Calculations on Y on Hf's site in HfZrO4 (P-1) (an ordered alloy) with r2SCAN meta-GGA yield a number of singly occupied orbitals in the +1 charge state of 0.0, a number of singly occupied orbitals in the 0 charge state of 1 and a number of singly occupied orbitals in the -1 charge state of 0.0.
Calculations on Cr_Si in alpha-Si3N4 (Wyckoff position 6c, coordinated by 4 N at an average distance of 1.74 Å) with r2SCAN meta-GGA (remark: a lower state may be missing) yield a number of singly occupied orbitals in the -2 charge state of 4 and an on-site magnetic moment of Cr in the -2 charge state, integrated over the PAW sphere of 3.15 μ_B.
With r2SCAN+rVV10, we obtain for Mg_Hf in 1T-HfS2 a number of singly occupied orbitals in the 0 charge state of 0.0, a number of singly occupied orbitals in the -1 charge state of 1 and a number of singly occupied orbitals in the -2 charge state of 0.0.
Calculations on interstitial B in wurtzite AlN (P63mc) with r2SCAN meta-GGA (remark: the spin is unsure; a lower state may be missing) yield a number of singly occupied orbitals in the -3 charge state of 0.0, an on-site magnetic moment of B in the +2 charge state, integrated over the PAW sphere of 0.32 μ_B, an on-site magnetic moment of B in the 0 charge state, integrated over the PAW sphere of 0.25 μ_B, an on-site magnetic moment of B in the -1 charge state, integrated over the PAW sphere of 0.41 μ_B and an on-site magnetic moment of B in the -2 charge state, integrated over the PAW sphere of 0.18 μ_B.
With r2SCAN meta-GGA, we obtain for Ta_Sc in ordered Sc0.125Al0.875N (No. 8) (ordered phase of the alloy) (remark: the spin is unsure) a number of singly occupied orbitals in the +2 charge state of 0.0, a number of singly occupied orbitals in the +1 charge state of 1, a number of singly occupied orbitals in the 0 charge state of 2, a number of singly occupied orbitals in the -1 charge state of 3, an on-site magnetic moment of Ta in the +1 charge state, integrated over the PAW sphere of 0.62 μ_B and an on-site magnetic moment of Ta in the 0 charge state, integrated over the PAW sphere of 1.15 μ_B.
With r2SCAN meta-GGA, we obtain for Na_Al in ordered Ga0.125Al0.875N (No. 8) (ordered alloy, Wyckoff position 2a, coordinated by 4 N at an average distance of 1.90 Å) (remark: a lower state may be missing) a number of singly occupied orbitals in the -1 charge state of 1 and a number of singly occupied orbitals in the -2 charge state of 0.0.
With r2SCAN meta-GGA, we obtain for Ir_Sn in cassiterite (SnO2) (remark: the spin is unsure) a number of singly occupied orbitals in the +3 charge state of 0.0, a number of singly occupied orbitals in the +2 charge state of 1, a number of singly occupied orbitals in the +1 charge state of 2, a number of singly occupied orbitals in the 0 charge state of 1, an on-site magnetic moment of Ir in the +2 charge state, integrated over the PAW sphere of 0.54 μ_B and an on-site magnetic moment of Ir in the +1 charge state, integrated over the PAW sphere of 1.16 μ_B.
Calculations on F_O in monoclinic HfO2 (4e Wyckoff site with mixed coordination by hafnium (3) and oxygen (1), ⟨d⟩ = 2.19 Å over all neighbours) with r2SCAN meta-GGA yield a number of singly occupied orbitals in the +1 charge state of 0.0, a number of singly occupied orbitals in the 0 charge state of 1 and a number of singly occupied orbitals in the -1 charge state of 0.0.
Calculations on Sb_Nb in ferroelectric LiNbO3 with r2SCAN meta-GGA yield a number of singly occupied orbitals in the +2 charge state of 0.0, a number of singly occupied orbitals in the +1 charge state of 1 and a number of singly occupied orbitals in the 0 charge state of 0.0.
Calculations on Mn_i in ZB GaAs with r2SCAN meta-GGA (remark: a lower state may be missing) yield a number of singly occupied orbitals in the +2 charge state of 5, a number of singly occupied orbitals in the +1 charge state of 4, an on-site magnetic moment of Mn in the +2 charge state, integrated over the PAW sphere of 4.09 μ_B and an on-site magnetic moment of Mn in the +1 charge state, integrated over the PAW sphere of 3.65 μ_B.
Calculations on Ni_i in tungstenite (WS2) (No. 194) with r2SCAN+rVV10 (remark: a lower state may be missing) yield a number of singly occupied orbitals in the +1 charge state of 1, a number of singly occupied orbitals in the 0 charge state of 0.0 and an on-site magnetic moment of Ni in the +1 charge state, integrated over the PAW sphere of 0.37 μ_B.
Calculations on interstitial Zn in AlSb (F-43m) with r2SCAN+rVV10 (remark: the spin is unsure; a lower state may be missing) yield a number of singly occupied orbitals in the +2 charge state of 0.0, a number of singly occupied orbitals in the +1 charge state of 1, a number of singly occupied orbitals in the 0 charge state of 0.0 and an on-site magnetic moment of Zn in the +1 charge state, integrated over the PAW sphere of 0.21 μ_B.
Calculations on Bi on Al's site in CuAu-ordered GaAlAs2 (P-4m2) (an ordered alloy) with r2SCAN meta-GGA yield a number of singly occupied orbitals in the +2 charge state of 0.0, a number of singly occupied orbitals in the +1 charge state of 1, a number of singly occupied orbitals in the 0 charge state of 0.0 and an on-site magnetic moment of Bi in the +1 charge state, integrated over the PAW sphere of -0.01 μ_B.
With r2SCAN meta-GGA, we obtain for Ru_i in sinoite (Si2ON2) (remark: the spin is unsure; a lower state may be missing) a number of singly occupied orbitals in the +2 charge state of 2, a number of singly occupied orbitals in the +1 charge state of 1, a number of singly occupied orbitals in the 0 charge state of 0.0, a number of singly occupied orbitals in the -1 charge state of 1, a number of singly occupied orbitals in the -2 charge state of 0.0 and a number of singly occupied orbitals in the -3 charge state of 1.
With r2SCAN meta-GGA, we obtain for S_Ge in ordered Ge0.25Si0.75 (No. 115) (ordered phase of the alloy) a number of singly occupied orbitals in the +2 charge state of 0.0, a number of singly occupied orbitals in the +1 charge state of 1, a number of singly occupied orbitals in the 0 charge state of 0.0 and an on-site magnetic moment of S in the +1 charge state, integrated over the PAW sphere of 0.03 μ_B.
Calculations on Zn_i in alpha-quartz SiO2 (No. 154) with r2SCAN meta-GGA (remark: the spin is unsure; a lower state may be missing) yield a number of singly occupied orbitals in the +2 charge state of 0.0, a number of singly occupied orbitals in the +1 charge state of 1, a number of singly occupied orbitals in the 0 charge state of 0.0, a number of singly occupied orbitals in the -2 charge state of 0.0 and an on-site magnetic moment of Zn in the +1 charge state, integrated over the PAW sphere of 0.42 μ_B.
Calculations on Fe_Ti in tetragonal perovskite PbTiO3 with r2SCAN meta-GGA yield a number of singly occupied orbitals in the +1 charge state of 3, a number of singly occupied orbitals in the -1 charge state of 5, a number of singly occupied orbitals in the -2 charge state of 4, an on-site magnetic moment of Fe in the +1 charge state, integrated over the PAW sphere of 2.34 μ_B, an on-site magnetic moment of Fe in the -1 charge state, integrated over the PAW sphere of 4.01 μ_B and an on-site magnetic moment of Fe in the -2 charge state, integrated over the PAW sphere of 3.72 μ_B.
Calculations on Co_i in cadmoselite (CdSe) with r2SCAN+rVV10 (remark: a lower state may be missing) yield a number of singly occupied orbitals in the +2 charge state of 3, a number of singly occupied orbitals in the +1 charge state of 2, an on-site magnetic moment of Co in the +2 charge state, integrated over the PAW sphere of 2.35 μ_B and an on-site magnetic moment of Co in the +1 charge state, integrated over the PAW sphere of 1.91 μ_B.
Calculations on W_Ta in ferroelectric LiTaO3 (No. 161) with r2SCAN meta-GGA (remark: the spin is unsure) yield a number of singly occupied orbitals in the +1 charge state of 0.0, a number of singly occupied orbitals in the 0 charge state of 1, a number of singly occupied orbitals in the -1 charge state of 2, a number of singly occupied orbitals in the -2 charge state of 3, an on-site magnetic moment of W in the 0 charge state, integrated over the PAW sphere of 0.74 μ_B and an on-site magnetic moment of W in the -1 charge state, integrated over the PAW sphere of 1.44 μ_B.
Calculations on Hf_B in c-BN with r2SCAN meta-GGA yield a number of singly occupied orbitals in the +1 charge state of 0.0 and a number of singly occupied orbitals in the 0 charge state of 1.
With r2SCAN meta-GGA, we obtain for Sb_Ca in fluorite CaF2 (remark: a lower state may be missing) a number of singly occupied orbitals in the -4 charge state of 1 and a number of singly occupied orbitals in the -5 charge state of 0.0.
Calculations on Mg_i in Al7BN8 (No. 8) (ordered phase of the alloy) with r2SCAN meta-GGA (remark: a lower state may be missing; the guest may have taken a host atom's site) yield a number of singly occupied orbitals in the +1 charge state of 1, a number of singly occupied orbitals in the 0 charge state of 0.0 and an on-site magnetic moment of Mg in the +1 charge state, integrated over the PAW sphere of 0.01 μ_B.
With r2SCAN meta-GGA, we obtain for B_O in rutile GeO2 (No. 136) a number of singly occupied orbitals in the +5 charge state of 0.0, a number of singly occupied orbitals in the +4 charge state of 1, a number of singly occupied orbitals in the +3 charge state of 0.0, a number of singly occupied orbitals in the +2 charge state of 1, a number of singly occupied orbitals in the +1 charge state of 0.0 and a number of singly occupied orbitals in the -1 charge state of 0.0.
Calculations on Sc_Mg in MgO (No. 225) with r2SCAN meta-GGA yield a number of singly occupied orbitals in the +1 charge state of 0.0 and a number of singly occupied orbitals in the 0 charge state of 1.